We ran PBE+D3 on SiO2 (P41212) (at 6 GPa) and found that its enthalpy relative to the I4/mmm phase is -199.2 meV atom⁻¹.